The (110) surface of RuCaBa₂O₆ (space group Fm3̄m, cubic) (film thickness 8.8 Å) was studied in DFT (PBEsol) (remark: not the ground state), where its work function equals 4.13 eV.

Within MS0, a neutral I vacancy (site 3 of 3) in Y2I3 (space group C2/m) (30-atom cell) is found to have a net spin moment of the cell of 1 μB and a largest spin moment on one atom of 0.183 μB.

Within HISS, tantalum replacing titanium (next to 12 Co and 4 Ti) in Co₈NbTi₃ (space group Cm, monoclinic) (1/9 substitution) (remark: doubtful: the cells may differ in a second way, such as a distortion that only some of them made, so their differences needn't come from the stated change) is found to have a density of states within about 0.4 eV of the Fermi level of 0.771 states/eV per atom.

Within DFT (PBEsol), NbTi₂Sb (space group P4/mmm, tetragonal) is found to have a volume of 17.6 Å³ per atom.

Within BEEF-vdW, a neutral Ge interstitial in BaAuGe (space group P63/mmc) (24-atom cell) is found to have a density of states within about 0.4 eV of the Fermi level of 0.484 states/eV per atom.

Within SevenNet-l3i5 (machine-learned potential), a neutral Pt vacancy (site 3 of 4) in La2MnPt9 (space group P4/mmm) (24-atom cell, from the pure elements) is found to have a formation energy of 0.90 eV.

Within MACE-MPA-0 (machine-learned potential), InCdLiTeSe₂ (space group P1, triclinic) is found to have a formation energy of -0.73 eV per atom.

A thin film exposing the (001) face of AlPt₆Y₂ (approximately 12 Å thick, indexed in the ordered unit cell, with Cu on the outermost Pt sites) was studied in AM05, where its density of states within about 0.2 eV of the Fermi level equals 0.423 states/eV per atom.

Within PET-OMAD-S (machine-learned potential), the (010) surface of RbC (space group Pnma, orthorhombic) (film thickness 9.4 Å) is found to have a surface energy of 0.24 J/m².

The (001) surface of Mn2Pt6Ni (space group Fmmm) (5.8 Å film) was studied in DFT-LDA (remark: not the ground state), where its magnetic moment equals 0.91 μB per atom.

Sn₂Ga₆Cu₃Ca₃Si (space group C2, monoclinic) was studied in r2SCAN meta-GGA, where its formation energy equals -0.36 eV per atom.

Within DFT (PBEsol), ZnCN2 (space group R-3m) is found to have a computed smallest direct gap of 3.245 eV.